YbFeGe (010) [C2/m, monoclinic], 8.2 Å thick by r2SCAN (remark: doubtful) → γ_surf 1.35 J/m^2
KSnH (100) [Ama2, orthorhombic], 7.0 Å thick by LDA (remark: doubtful: it includes the strain energy of another functional's geometry) → γ_surf 0.27 J/m^2